{"formula": "amorphous ternary oxide containing gallium and zinc in a mole ratio of 1 to 2", "case": "O atom (bonded to 1 Ga and 3 Zn; 2.62 Å from the defect) at an O vacancy holding one H (charge +1; as H on metal; the missing O was bonded to 1 Ga and 3 Zn; nearest metals Zn at 1.7 Å, Zn at 2.3 Å, Zn at 2.5 Å, Zn at 2.6 Å and Ga at 3.3 Å)", "xc": "r2SCAN meta-GGA", "remark": "such values missed their lab check; a learned potential made the glass; includes a lasting rearrangement of the glass", "¹⁷O QCC (C_Q) [MHz]": -5.24, "asymmetry parameter η of the electric field gradient tensor": 0.26}
{"formula": "zinc-blende boron monoarsenide", "case": "Mn-for-B substitution (Mn_B)", "xc": "HSE06 hybrid DFT", "remark": "less sure for a partly filled d or f shell; this method missed its lab check", "(+/0) donor level above the valence band [eV]": 0.17, "(+/0) donor level below the conduction band [eV]": 1.66, "(0/−) acceptor level above the valence band [eV]": 0.70, "(0/−) acceptor level below the conduction band [eV]": 1.12}
{"formula": "gallium monoarsenide (GaAs)", "sg": "F-43m", "case": "beryllium interstitial at the Ga-core 30-degree Shockley partial, Burgers vector 1/6⟨112⟩, line along ⟨110⟩, glide plane (111), core structure: glide set, with its core atoms paired along the line, one defect per 16.0 Å of line", "xc": "r2SCAN meta-GGA", "remark": "not checked against measurements; includes the potential of a charged line, which depends on the cell", "core-site defect level (+2/0) above bulk E_v [eV]": 0.58}
{"formula": "clean (10-10)-oriented AlN surface", "case": "neutral Sb atom on N's site, in-plane supercell area 1.23 nm²", "xc": "r2SCAN+rVV10", "QTAIM charge of the Sb atom in the sixth atomic layer [e]": -2.19}
{"formula": "reaction 1/2 [Cu(iPr-amd)]2(g) + 3 AlH3(N(CH3)3)(g) → CuAl2(s) + AlH2(iPr-amd)(g) + 3 N(CH3)3(g) + 7/2 H2(g)", "case": "iPr-amd: N,N'-diisopropylacetamidinate", "xc": "rev-vdW-DF2", "remark": "this method missed its lab check, putting depositions too far uphill", "ΔG_rxn (200 °C, each gas at 1 bar) [eV]": -4.23, "ΔG_rxn (300 °C, each gas at 1 bar) [eV]": -4.74, "ΔG_rxn (400 °C, each gas at 1 bar) [eV]": -5.25}
{"formula": "BN", "sg": "F-43m", "case": "recoiling N atom, bonded to 4 B, 184-atom cell at 0 K, kicked along [-0.08 -1 -0.75], 33° from pointing at a bonded neighbour, on a line that passes 0.4 Å from the N atom 2.5 Å ahead", "xc": "r2SCAN molecular dynamics", "greatest distance of the primary recoil atom from its original site for an initial kinetic energy of 35.7 eV [angstrom]": 2.86}
{"formula": "MoSi2(110) surface step CH2N(a) → CH2(a) + N(a) (tetragonal phase, Mo/Si-terminated)", "xc": "rev-vdW-DF2", "remark": "this method missed its lab check", "barrier height from the adsorbed reactant to the transition state [eV]": 1.38}
{"formula": "hafnium(III) nitride (HfN)", "sg": "Fm-3m", "case": "K diffusing by the vacancy mechanism, at a Hf lattice site with a paired Hf vacancy, rich limits bounded by the pure elements or by spontaneously forming vacancies, no competing compounds included", "xc": "optB86b-vdW on r2SCAN geometries", "remark": "the same calculation in r2SCAN missed its lab check; diffusion in real samples may be far faster", "diffusion activation energy at the equilibrium vacancy concentration under Hf-rich conditions [eV]": 6.10, "diffusion activation energy at the equilibrium vacancy concentration under N-rich conditions [eV]": 4.44}
{"formula": "gaseous GeF4(SMe2)", "case": "name: (dimethyl sulfide)tetrafluorogermanium", "xc": "binary-encounter-Bethe (BEB) theory on G0W0 levels//ωB97X-D3(BJ)", "remark": "this method missed its lab check", "maximum total EI cross section [Å²]": 16.3}
{"formula": "gaseous IrOCl(CO)2", "xc": "ωB97X-D3(BJ)", "remark": "a ground state's spin is unsure", "total dipole moment [D]": 1.01}
{"formula": "gaseous NbCl5(py)", "case": "name: pentachloro(pyridine)niobium", "xc": "ωB97X-D3(BJ)", "ZPE [eV]": 2.703}
{"formula": "vanadium disilicide (VSi2)", "sg": "P6_222", "xc": "PBEsol on rescaled r2SCAN geometries", "remark": "not checked against measurements", "bulk Sharvin conductance per unit area in the [11-2-3] direction at room temperature [×10¹⁵ S/m²]": 0.469}
{"formula": "diamond (carbon)", "case": "Mg substitutional (Mg_C), charge q = 0, 2S = 2", "xc": "r2SCAN meta-GGA", "remark": "rough, as its spin state depends on the k-points", "distance between Mg and its nearest C neighbour [angstrom]": 1.83, "Mg–C distance (2nd to 4th nearest C atoms) [angstrom]": 1.86}
{"formula": "elemental silicon (Si)", "case": "Zn–Na defect pair (Zn_Si–Na_i), charge 0, spin 1/2, about Cs symmetry, nucleus: Na with 1 Zn at 2.50 Å and 9 Si at 2.54 to 2.83 Å, part of the defect, 2.77 Å from the atom with the most spin", "xc": "r2SCAN on HSE06 geometries", "remark": "probably depends on the cell's size", "²³Na NQCC [MHz]": -1.34, "net unpaired spin inside the atomic Voronoi polyhedron [electrons]": 0.015}
{"formula": "H interstitial near the amorphous ZrO2/amorphous Al2O3 interface", "case": "amorphous Al2O3 layer, 0.3 Å away from interface 2, bonded to 1 oxygen when the charge is +1 and to 2 zirconium when it is -1", "xc": "TASK", "remark": "one site in one model; a metastable level in HSE06; the H stays a proton, with its electrons on the stack's own atoms; the same calculation in HSE06 missed its lab check", "thermodynamic charge-state transition energy (0/-1) measured from the valence band top of amorphous ZrO2 [eV]": 1.70}
{"formula": "near-interface V_O in a HfO2/SiO2/Si(110) heterostructure", "case": "in SiO2 (amorphous), 0.2 Å away from its boundary with the upper (110) side of the Si slab, interface no. 1, site with 2-fold silicon coordination", "xc": "HISS", "remark": "one site in one model; a metastable level in HSE06; not converged with the cell's size; the same calculation in HSE06 missed its lab check", "energy of the +2/+1 charge transition level above the valence-band maximum of silicon [eV]": 0.25}
{"formula": "interstitial C near the SiO2 interfaces with the +c and −c polar faces of 4H-SiC (interface model 3)", "case": "interface 2, 4H-SiC C face (000-1) against amorphous SiO2, 0.6 Å into the SiO2, coordinated by 1 C and 1 O at q = +2, by 1 C, 1 H, 1 O and 1 Si at q = -2", "xc": "r2SCAN meta-GGA", "remark": "one site in one model; includes a wider rearrangement of the stack; the defect moves or rebonds away from this site; a charge may be bound only by the small cell; the same calculation in HSE06 missed its lab check", "defect effective U parameter centered on charge state -1 [eV]": -0.56}
{"formula": "HfO2(-111) (monoclinic, hydroxylated, 2.3 terminal OH nm⁻² + 2.3 bridging OH nm⁻²)", "case": "C atom (bonded to 2 H, and to O and Hf of the surface) of intact adsorbed CH2, coverage = 0.76/nm2", "xc": "HSE06 ΔSCF on r2SCAN+rVV10 geometries", "remark": "its lab check passed, but had no case like this; at best metastable, as a reacted form is lower; a bond of the surface opens", "binding energy E_b of the carbon 1s level with respect to the vacuum level of the surface without adsorbates (calibrated to one measured line) [eV]": 289.34}
{"formula": "silicon carbodiimide nitride (Si2CN4)", "sg": "Aea2", "case": "interstitial Cu (Cu_i)", "xc": "DD-RSH-CAM", "remark": "a lower state may be missing; a charge may not be stable; a further charge may be stable; the carriers may be the host's own; this method missed its lab check", "lowest charge state that is stable [e]": -5}
{"formula": "Si_1 on Nb(110)", "xc": "RPBE", "remark": "not checked against measurements", "adatom adsorption energy E_ads (gas-phase atom as zero, negative if bound) [eV]": -4.680}
{"formula": "gaseous GeH2(NHMe2)", "case": "name: (dimethylamine)dihydridogermanium", "xc": "binary-encounter-Bethe (BEB) theory on G0W0 levels//ωB97X-D3(BJ)", "remark": "not checked against measurements", "total electron-impact ionization cross section Q_ion(50 eV) [Å²]": 13.7, "total electron-impact ionization cross section Q_ion(70 eV) [Å²]": 13.9, "total electron-impact ionization cross section Q_ion(100 eV) [Å²]": 13.1, "total electron-impact ionization cross section Q_ion(200 eV) [Å²]": 9.94, "total electron-impact ionization cross section Q_ion(500 eV) [Å²]": 5.65, "total electron-impact ionization cross section Q_ion(1000 eV) [Å²]": 3.38}
{"formula": "Mg3CdTe4", "sg": "P-43m", "case": "W on Cd's site, an ordered alloy", "xc": "DD-RSH-CAM", "ZPL (e⁻ capture at q = +1) [eV]": 1.76, "E_rel (e⁻ capture at q = +1) [eV]": 0.32, "mean phonon energy E_ph for capture of an electron by the +1 charge state [meV]": 24, "lower bound on the Huang–Rhys factor S for electron capture in charge state +1": 13.7, "classical nonradiative multiphonon (NMP) barrier for electron capture in charge state +1 [eV]": 1.59, "E_em (radiative e⁻ capture, initial charge +1) [eV]": 1.43}
{"formula": "polar orthorhombic (Pca21) ZrO2 with Ti on 12.5% of the cation sites", "case": "(111) film at -2% biaxial strain, one quasi-random Zr28Ti4O64 cell, uniform polarization reversal with the polar and spacer layers swapping roles", "xc": "DFT (PBEsol)", "remark": "the same calculation in r2SCAN+rVV10 missed its lab check; real films switch at far lower fields", "intrinsic coercive field for forward switching, from the steepest slope of the energy path [MV/cm]": 7.8, "backward-switching intrinsic E_c, from the steepest gradient of the energy–polarization path [MV/cm]": 6.5}
{"formula": "CH3OH* dissociation into CH2OH* + H* on ScSi(010) (Sc/Si termination, c < a < b setting)", "xc": "optB88-vdW//rev-vdW-DF2", "remark": "not checked against measurements", "reaction energy for separately adsorbed reactants and products [eV]": -0.11}